crystal; space group; system; functional; remark; result
P; Cmce; A17 type, a < c < b, [100] tensile loading with all other stress components relaxed; rev-vdW-DF2; -; "true tensile stress at 1% strain 1.37 GPa; true tensile stress at 2.5% strain 3.12 GPa; true tensile stress at 5% strain 5.34 GPa; true tensile stress at 7.5% strain 7.05 GPa; true tensile stress at 10% strain 8.88 GPa; true tensile stress at 12.5% strain 10.9 GPa"
CdTe; F-43m; in tension along [210], other stresses relaxed; RPBE; -; "true tensile stress at 30% strain 4.86 GPa; true tensile stress at 32.5% strain 4.77 GPa"
PdSi; Pnma; MnP-type, b < a < c, uniaxial tension along [010], all other stress components relaxed; RPBE; past the first instability in r2SCAN; "true tensile stress at 15% strain 11.0 GPa; true tensile stress at 17.5% strain 11.9 GPa; true tensile stress at 20% strain 12.2 GPa; true tensile stress at 21.2% strain 12.1 GPa; true tensile stress at 22.5% strain 11.6 GPa"
Cu; Fm-3m; ordered alloy formed by replacing 1 out of every 16 Cu atoms with Y, neutral Cu15Y cell of space group Im-3m, uniaxial tension along [110], other stress components relaxed; RPBE; -; "true tensile stress at 1% strain 0.82 GPa; true tensile stress at 2.5% strain 1.67 GPa; true tensile stress at 3.8% strain 2.12 GPa; true tensile stress at 4.4% strain 2.27 GPa; true tensile stress at 5% strain 2.37 GPa; true tensile stress at 6.1% strain 2.45 GPa"
BaZrO3; Pm-3m; cubic perovskite, ideal tensile test along [111], cell free to relax under zero stress in the other components; r²SCAN; -; "true tensile stress at 1% strain 2.27 GPa; true tensile stress at 2.5% strain 5.53 GPa; true tensile stress at 5% strain 10.7 GPa"
PtAl2; Fm-3m; cubic fluorite, constant equitriaxial tension of 2 GPa plus stretching along [100], other σ components relaxed, Δσ and Δε taken from the equitriaxial state; r²SCAN; -; "true tensile stress at 1% strain 0.94 GPa; true tensile stress at 2.5% strain 2.27 GPa; true tensile stress at 5% strain 4.37 GPa; true tensile stress at 7.5% strain 6.30 GPa"
SiC; P63mc; 6H phase, stretched in the [2-1-10] direction, transverse and shear stresses relaxed; RPBE; -; "true tensile stress at 1% strain 4.38 GPa; true tensile stress at 2.5% strain 10.5 GPa; true tensile stress at 5% strain 19.7 GPa; true tensile stress at 7.5% strain 27.5 GPa; true tensile stress at 10% strain 34.0 GPa; true tensile stress at 12.5% strain 39.5 GPa"
RuSi; Pm-3m; uniaxial deformation normal to the (110) planes, Poisson effect suppressed; GGA-PBEsol; past the first instability in r2SCAN; "true tensile stress at 9% strain 27.3 GPa; true tensile stress at 12% strain 32.3 GPa; true tensile stress at 15% strain 35.6 GPa; true tensile stress at 18% strain 37.5 GPa; true tensile stress at 21% strain 38.3 GPa; true tensile stress at 24% strain 38.4 GPa"